Formula, Space group, System, Theory, Remark, Result
InGaZnO4 in a low-density amorphous state at 5.53 g/cm³, -, "Zn atom (bonded to 5 O; 3.90 Å from the defect) at an O vacancy holding one H (charge -1; as H on metal; the missing O was bonded to 1 Ga and 3 Zn; nearest metals Zn at 2.0 Å, Ga at 2.2 Å, Zn at 2.5 Å, Zn at 2.5 Å and Zn at 2.7 Å)", LAK on r2SCAN geometries, "such values missed their lab check; a learned potential made the glass; it may ionize in a larger cell; metals trap two of the electrons, and in HSE06 such forms are almost never as stable as charge +1", quadrupole coupling C_Q of ⁶⁷Zn -27.5 MHz
Mo(110) surface with a 1/2 ML (2×1) oxygen overlayer in threefold sites, -, "F atom (in C5HF6O2; bonded to C; one of 6 alike) of reacted hexafluoroacetylacetone (enol) (split into C5HF6O2 (on Mo) and H (on O)), coverage 0.89 per nm²", PBEsol ΔSCF on r2SCAN+rVV10 geometries, not checked against measurements; other products may be lower, "core-level F 1s binding-energy shift (relative to F bonded to C in gaseous Hhfac, 1.32 Å from its heavy neighbour, after adding the adsorbate-free surface's work function) -2.28 eV"
NiSi, Pnma, Si vacancy, RPBE + defect scattering theory, not checked against measurements, residual resistivity in the dilute limit (averaged over directions) 12.8 μΩ cm per at.%
M-phase (P21/c) HfO2 (001) film with 6 layers of metal ions and vacuum on both sides, -, "2×1 cell, bare, doped with 1 Si for Hf per 53 Å² cell, dopants in the outermost cation layer", r2SCAN+rVV10, this method missed its lab check; includes a lasting rearrangement of the host, segregation energy from the film's middle (negative if favorable) -2.083 eV per Si
MgO(100) at zero adsorbate coverage, -, "reaction MgCl2(NH3)* + 2 H* (on O) → Mg vacancy holding 2 H + MgCl2(NH3)(g) at a top Mg atom (originally bonded to 5 O), 1.41 nm² cell", r2SCAN+rVV10, not checked against measurements; a state may be metastable, desorption energy of the etch product 2.98 eV
a-InGaO (In:Ga = 1:1), -, "O atom (neighbours Ga at 1.85 Å (which has 5 O), In at 2.09 Å (5 O), In at 2.18 Å (6 O); 3.73 Å from the defect) at an O vacancy (charge +1; the missing O was bonded to 3 In; nearest metals In at 2.0 Å, In at 2.1 Å, In at 2.5 Å, Ga at 3.4 Å and In at 3.4 Å)", HSE06 on r2SCAN geometries, not checked against measurements; a learned potential made the glass; this form is never the stable one in HSE06, isotropic ¹⁷O hyperfine coupling -33.2 MHz; principal ¹⁷O hyperfine value (smallest in size) -24.7 MHz; principal ¹⁷O hyperfine value (middle in size) -24.8 MHz; principal ¹⁷O hyperfine value (largest in size) -50.1 MHz
CHCHCHCHCHO(a) → CHCHCCHCHO(a) + H(a) on the Ru(0001) facet, -, -, optB88-vdW//rev-vdW-DF2, not checked against measurements, reaction energy (each species adsorbed separately) -0.23 eV
the reaction CH2CHCH* → CHCHCH* + H* on Si-terminated tetragonal MoSi2(112), -, -, rev-vdW-DF2, this method missed its lab check, activation barrier from the adsorbed reactant 1.42 eV
amorphous In-Ga-Zn oxide (In:Ga:Zn = 10:1:1), -, "O atom (bonded to 4 In; 3.00 Å from the defect) at an O vacancy (charge 0; the missing O was bonded to 3 In; nearest metals In at 1.4 Å, In at 2.1 Å, In at 2.2 Å, In at 3.2 Å and In at 3.6 Å)", r²SCAN, such values missed their lab check; a learned potential made the glass, quadrupole coupling C_Q of ¹⁷O -1.32 MHz; field-gradient asymmetry η 0.80
amorphous Al2O3 slab with an areal density of 7.2 OH per nm², -, "etch step *Al + *OH + HCl(g) + H2O(g) → *Al-Cl + H2O(g) + H2O(g) (HCl turning OH into H2O, with H2O as the proton's relay), 1.11 nm² cell", RPBE//r2SCAN+rVV10, "not checked against measurements; one patch of a glass that a learned potential made; other bonds change too; the surface is metastable, as it has a lower form", "reaction energy (from the separated reactants to the separated products) -0.41 eV; reaction energy (from the separated reactants to the adsorbed products, before desorption) -0.70 eV; desorption energy of both gaseous products 0.29 eV"
α-cristobalite SiO2(101) with 4.9 single silanols per nm², -, "etch step (*NH)(*O)2SiF + HCl(g) → (*O)2SiClF···*NH2 (HCl adding across the Si-N back bond; NH in place of one of the site's O neighbours), 1.63 nm² cell", transition-state theory on ωB97M-V//r2SCAN+rVV10 with a CCSD(T) cluster correction, r2SCAN+rVV10 missed its lab check on barriers, "log10 of the rate of crossing the barrier in s⁻¹ (from the gas at 1 Torr, per free site, 25 °C) -9.3; log10 of the rate of crossing the barrier in s⁻¹ (from the gas at 1 Torr, per free site, 250 °C) -4.4; log10 of the rate of crossing the barrier in s⁻¹ (from the gas at 1 Torr, per free site, 600 °C) -1.7; log10 of the rate constant of crossing the barrier in s⁻¹ (from the adsorbed state, 25 °C) -4.2; log10 of the rate constant of crossing the barrier in s⁻¹ (from the adsorbed state, 250 °C) 2.6; log10 of the rate constant of crossing the barrier in s⁻¹ (from the adsorbed state, 600 °C) 6.1"
the gas-phase ion-pair formation e⁻ + MoH2Cl → MoH2⁺ (rearranged) + Cl⁻ + e⁻, -, -, r2SCAN-D4//ωB97X-D3(BJ), not checked against measurements, thermochemical threshold energy at 0 K 7.77 eV
Al–O bond rupture by aqueous HF attack on aluminum silicate modeled as the [Al(OH)3–OSi(OH)3]⁻ cluster, -, "3 further explicit waters, etchant at 1 mol/L, a path on which the metal first binds the new group", ωB97M-V/SMD//B3LYP-D4, "this method missed its lab check; the change with temperature is unreliable; the metal has fewer neighbors than in many solids, so may react far more easily than its film; the metal may hold too few waters; ωB97M-V's barriers on metals are below measured ones; forms with a further bridge, which can be much lower, were left out", "Gibbs energy barrier at 80 °C (largest rise from the reactants or any minimum reached first) 69.8 kJ/mol; log10 of the Eyring rate per bond in s⁻¹ (80 °C, 1 mol/L of etchant) 2.5"
dissociation of adsorbed Si3H8 into SiH3SiH2SiH2* and H* on Si-terminated NiSi2(111), -, -, rev-vdW-DF2, not checked against measurements, reaction energy (each species adsorbed separately) -0.71 eV
the gas-phase silylation Ti(N(CH3)2)4 + SiH4 → Ti(N(CH3)2)3(SiH3) + HN(CH3)2, -, -, transition-state theory with Eckart tunneling on PW6B95-D3(BJ)//ωB97X-D3(BJ), not checked against measurements, "log10 of the rate constant in cm³ molecule⁻¹ s⁻¹ (100 °C, high-pressure limit) -30.1; log10 of the rate constant in cm³ molecule⁻¹ s⁻¹ (200 °C, high-pressure limit) -26.5; log10 of the rate constant in cm³ molecule⁻¹ s⁻¹ (300 °C, high-pressure limit) -24.1; log10 of the rate constant in cm³ molecule⁻¹ s⁻¹ (400 °C, high-pressure limit) -22.4"
HfZrO4, Pc, "C on O's site next to Si on Hf's site, polar orthorhombic phase, Hf and Zr in alternate (001) planes, charge +4, at a 4-fold site of O, C1 symmetry, local vibrational mode: the 4th highest of 5", r²SCAN, -, "share of the mode's kinetic energy (on the defect's Si) 0.24; share of the mode's kinetic energy (on an O 1.28 Å from the defect's C, the higher in share of 2 such) 0.23; share of the mode's kinetic energy (on an O 1.28 Å from the defect's C, the lower in share of 2 such) 0.20; share of the mode's kinetic energy (on an O 1.68 Å from the defect's Si) 0.14; share of the mode's kinetic energy (on the defect's C) 0.08; share of the mode's kinetic energy (on an O 1.66 Å from the defect's Si) 0.06"
Ge–Si bond oxidation by aqueous H2O2/HF in the GeH2(SiH3)-SiH3 cluster model of SiGe, -, "3 further explicit waters, etchant at 1 mol/L, its parts already together, one-step oxidation", r2SCAN-D4/SMD//B3LYP-D4, this method missed its lab check; the change with temperature is unreliable; ωB97M-V's barriers for Ge and SiGe are far above those from measured etch rates, "log10 of the Eyring rate per bond in s⁻¹ (80 °C, 1 mol/L of preassociated etchant) -1.3"
CoSi (cobalt silicide), No. 198, Ge_Si, RPBE + defect scattering theory, "not checked against measurements; only the initial slope, as a whole at.% may add far less", residual resistivity in the dilute limit 3.09 μΩ cm per at.%
"otherwise H-covered Si(001)-2×1, strained by −1.5% in its plane", -, "reaction Cl* + H* → HCl(g) (recombinative desorption) with one atom from each of two neighbouring top atoms that aren't dimerised (SiH-Cl and SiH-H), 2.29 nm² cell", ωB97M-V//r2SCAN+rVV10 with a CCSD(T) cluster correction, r2SCAN+rVV10 missed its lab check on barriers; a lower path may exist, activation barrier 2.33 eV; reverse barrier (from the adsorbed products) 1.58 eV
Rh, Fm-3m, B migration by the interstitial mechanism, r2SCAN+rVV10 + harmonic transition-state theory on rescaled r2SCAN geometries and vibrations, the same calculation in r2SCAN missed its lab check on diffusivities, log10 of the diffusivity in m²/s (100 °C) -36.8; log10 of the diffusivity in m²/s (400 °C) -23.3; log10 of the diffusivity in m²/s (800 °C) -17.1; activation energy of diffusion (Arrhenius slope at 400 °C) 2.24 eV; log10 of the diffusion prefactor D0 in m²/s (400 °C) -6.6
"RuAl (CsCl prototype), Σ5 (210)[001] symmetric tilt GB, Si on Al site", -, "substituting on the most open Al site, one solute atom per 1.19 nm²", r²SCAN, not checked against measurements, segregation energy from a substitutional site in bulk RuAl (negative if bound) 0.61 eV
gas-phase dissociative ionization e⁻ + AsMe2(NHMe) → AsMe(NHMe) + CH3⁺ + 2 e⁻, -, -, ωB97M-V//ωB97X-D3(BJ), not checked against measurements, thermochemical threshold energy at 0 K 12.34 eV
(-111)-oriented monoclinic HfO2 after surface hydroxylation (2.3 × 10¹⁴ terminal and 2.3 × 10¹⁴ bridging OH groups/cm²), -, "surface O atom (bonded to 2 H and Hf; donating an H bond to O; 0.4 Å above the adsorbate-free surface's top heavy atom) beside reacted CF3COOH (split into C2F3O2 (on Hf) and H (on O)), coverage 0.76 per nm²", r2SCAN on r2SCAN+rVV10 geometries, other products may be lower, "Bader charge of O (ground state) -1.32 e; Bader charge of O (with the core hole, counting its charge) -0.98 e"
amorphous 5:1:6 indium-gallium-zinc oxide, -, metal with the most spin at an O vacancy holding one H (charge 0; with one electron trapped on metals), LAK on r2SCAN geometries, not checked against measurements; a learned potential made the glass; the isotropic part lacks core polarization; such forms are almost never the stable ones; some sites may ionize in a larger cell; some sites aren't minima in HSE06, isotropic ¹¹⁵In hyperfine coupling (mean over 4 sites where that is In) 3138 MHz; isotropic ¹¹⁵In hyperfine coupling (lowest of 4 sites where that is In) 1885 MHz; isotropic ¹¹⁵In hyperfine coupling (highest of 4 sites where that is In) 4913 MHz; scatter (1σ) of the isotropic ¹¹⁵In hyperfine coupling (over 4 sites where that is In) 1288 MHz
Hf0.5Zr0.5O2 (polar orthorhombic Pca2₁) doped with Cd on 6.25% of the cation sublattice and charge-balanced by vacancies on 3.12% of O sites, -, "stress-free, one quasi-random Hf15Zr15Cd2O62 cell, single domain, axis 1 the long one and 3 along the polarization as counted from fluorite", r²SCAN, not checked against measurements, piezoelectric constant e33 -0.99 C/m²; piezoelectric constant e31 -1.29 C/m²; piezoelectric constant e32 -1.48 C/m²; piezoelectric constant e15 -0.16 C/m²; piezoelectric constant e24 0.57 C/m²
Pca2_1 Hf0.5Zr0.5O2(001) ferroelectric capacitor with CoAl(110) top and bottom electrodes in short circuit, -, "8 cation planes thick, ordered alloy, CsCl-type CoAl strained to fit the film, abrupt single-domain model, polarization counted from cubic fluorite", spin-polarized r2SCAN+rVV10 on geometries relaxed without spin, the same calculation in HSE06 missed its lab check; the electrode is strained by up to 6.9%; sensitive to spin, electron barrier (interface that the polarization points away from) 1.40 eV; electron barrier (interface that the polarization points toward) 2.35 eV; hole barrier (interface that the polarization points away from) 3.23 eV; hole barrier (interface that the polarization points toward) 2.28 eV
F* on clean Ag(111), -, coverage 0.87 per nm², RPBE, -, shortest bond from adsorbate F to surface Ag 2.37 Å
NiAl(110) (clean surface), -, "N atom (bonded to 2 C and Si, and to Al of the surface) of intact adsorbed SiH3(NEt2), coverage 1.08 per nm²", r2SCAN ΔSCF on r2SCAN+rVV10 geometries, not checked against measurements, "core-level N 1s binding-energy shift (relative to N bonded to 2 C and Si in gaseous SiH3(NEt2), after adding the adsorbate-free surface's work function) -0.09 eV; initial-state part of the N 1s shift (relative to N bonded to 2 C and Si in gaseous SiH3(NEt2), after adding the adsorbate-free surface's work function) 2.43 eV; final-state (screening) part of the N 1s shift (relative to N bonded to 2 C and Si in gaseous SiH3(NEt2), after adding the adsorbate-free surface's work function) -2.52 eV"
"Sn-doped m-HfO2 (space group P21/c), 6.25 cat.% Sn, with uncompensated O vacancies at 3.12% of O sites", -, "stress-free, one quasi-random Hf30Sn2O62 cell", r2SCAN+rVV10, not checked against measurements, shortest edge of the pseudocubic cell 5.067 Å; middle edge of the pseudocubic cell 5.176 Å; longest edge of the pseudocubic cell 5.267 Å
wurtzite Al0.67Sc0.33N with Ga on 8.33% of the cation sites, -, "(0001) film at -2% biaxial strain, one quasi-random Al28Sc16Ga4N48 cell, lowest unconstrained path found for polarization reversal in 48 formula units", LDA, not checked against measurements, switching barrier 76.0 meV per formula unit
"InP(001)-(2×2), H-covered", -, "reaction Mg(C5H5)2(g) + H* → MgC5H5* + C5H6(g) (exchange with a surface group; the molecule's C atom bonds to the surface group's H atom, and the rest of the molecule stays on the surface) at a surface P atom, one H on each dimer, 1.39 nm² cell", ωB97M-V//r2SCAN+rVV10, not checked against measurements, "adsorption energy before reaction (negative if bound) -1.05 eV; reaction energy (from the separated reactants to the separated products) 0.13 eV; reaction energy (from the separated reactants to the adsorbed products, before desorption) -0.42 eV; desorption energy of the gaseous product 0.55 eV"
the gas-phase dissociation BF2(OH2)⁺ → BF2 + H2O⁺, -, -, ωB97M-V//ωB97X-D3(BJ), not checked against measurements, dissociation energy at 0 K 7.09 eV